Q: What does MS0 give for As$_3$In$_7$P$_4$ in R3m (R3m order with 14% unlike pairs)?
A: The V/N is 27 A^3/atom.

Task: estimate the r2SCAN result for Cu2HgGeS4 in Ama2.
Answer: length of lattice vector a 7.908 Å, lattice constant b 7.614 Å, unit-cell edge length c 10.79 Å, crystallographic density D$_x$ 5.404 g/cm^3 and ⟨d$_{NN}$⟩ 2.300 Å
Measurements on Cu2HgGeS4 (low-temperature tetragonal, I-42m) find a density of 5.5339 g/cm³ (calculated from X-ray cell).

Q: What does r2SCAN give for CuHfSn in P6$_3$/mmc?
A: The V/N is 18 A^3/atom.

Q: What does PBEsol give for Hf3Pd in Pm-3n?
A: The DOS within ~0.2 eV of E$_F$ is 1.145 states/eV per atom.